{"compound": "La4SbS3", "space_group": "Pmmm", "method": "r2SCAN+rVV10", "formation energy [eV atom⁻¹]": -2.17}
{"compound": "Cu2SrSb2", "space_group": "C2/m", "method": "r2SCAN", "formation energy [eV atom⁻¹]": -0.50}
{"compound": "ReMgF6", "space_group": "R-3", "method": "r2SCAN", "formation energy [eV atom⁻¹]": -2.91}
{"compound": "Ga3NiBa", "space_group": "I4mm", "method": "r2SCAN", "formation energy [eV atom⁻¹]": -0.39}
{"compound": "RhRuSi2", "space_group": "Cm", "method": "r2SCAN", "formation energy [eV atom⁻¹]": -0.67}
{"compound": "NpNa4O4", "space_group": "C2/m", "method": "r2SCAN", "formation energy [eV atom⁻¹]": -2.22}
{"compound": "Ga6PdMg2", "space_group": "C2/m", "method": "r2SCAN", "formation energy [eV atom⁻¹]": -0.21}
{"compound": "langasite-type BNGS", "method": "r2SCAN", "formation energy [eV atom⁻¹]": -2.88}
{"compound": "PdYF6", "space_group": "P-1", "method": "r2SCAN", "formation energy [eV atom⁻¹]": -2.88}
{"compound": "UYPb2O8", "space_group": "Cmmm", "method": "r2SCAN", "formation energy [eV atom⁻¹]": -2.34}
{"compound": "C18H12N6NiS4", "space_group": "P-1", "method": "r2SCAN+rVV10", "formation energy [eV atom⁻¹]": 0.09}
{"compound": "Co4ZnO8", "space_group": "C2/m", "method": "r2SCAN+U", "formation energy [eV atom⁻¹]": -1.09}
{"compound": "K2SnBr6", "space_group": "P4/mnc", "method": "r2SCAN+rVV10", "formation energy [eV atom⁻¹]": -1.36, "experiment": "K2SnBr6 (phase not stated): formation enthalpy -1218 kJ/mol (298 K)"}
{"compound": "Pd9SrGe2", "space_group": "I41/amd", "method": "r2SCAN", "formation energy [eV atom⁻¹]": -0.47}
{"compound": "Pt3YP", "space_group": "I4mm", "method": "r2SCAN", "formation energy [eV atom⁻¹]": -1.10}
{"compound": "Zn7AuCa2", "space_group": "P-4m2", "method": "r2SCAN", "formation energy [eV atom⁻¹]": -0.31}